Computed values

formula	space group	system	theory	result
orthorhombic Cr2Mn	#63	+0.8% biaxial strain in the (010) plane	r2SCAN	wavenumber of the lowest-lying optical phonon at the Brillouin zone centre (negative if imaginary) 131.3 cm^-1
Cd2SnSiAs4	I-4	-	HSE06	electron band mass 0.05 m₀